Computed values

1. La2TaN3O (Immm), neutral Ta interstitial, 35-atom cell: r2SCAN largest shift of a host atom 0.827 Å
2. Si$_{6}$CGe$_{5}$ (C222, No. 21), neutral Ge self-interstitial, 24-atom supercell: r2SCAN largest shift of a host atom 1.347 Å